the elementary step SiH<sub>2</sub>I<sub>2</sub>* → SiH<sub>2</sub>I* + I* on NiSi<sub>2</sub>(111) (Si termination) with PF<sub>3</sub> pre-adsorbed at 1.7 per nm² (in-plane cell area 1.15 nm²) was studied in harmonic transition-state theory on rev-vdW-DF2 (remark: this method missed its lab check on clean surfaces' barriers; an adsorbed state may be short-lived; only an estimate, as no saddle converged), where its decadic logarithm of the forward rate coefficient in s⁻¹ at 200 °C equals 11.5, its decadic logarithm of the forward rate coefficient in s⁻¹ at 300 °C equals 11.7, its decadic logarithm of the forward rate coefficient in s⁻¹ at 400 °C equals 11.8 and its log10 of the reverse rate coefficient in s⁻¹ per surface site at 300 °C, for unit coverages of the reacting species equals 0.6.
The Cl<sub>S</sub>–N<sub>S</sub> center in molybdenite (MoS<sub>2</sub>) (No. 194) (2H polytype, at the measured lattice, charge 0, C3v symmetry, local vibrational mode: the highest of 3, 2-fold degenerate) was studied in r2SCAN, where its kinetic energy distribution (KED) fraction for the N atom in the defect equals 0.92, its largest single-atom fractional contribution to the mode kinetic energy among the 3 Mo neighbors 1.99 Å away from the N of the defect equals 0.02, its 2nd largest fractional contribution to the mode kinetic energy among the 3 Mo neighbours 1.99 Å away from the N of the defect equals 0.02 and its mode KE fraction on one Mo at 1.99 Å from defect N (3rd highest of 3 values) equals 0.02.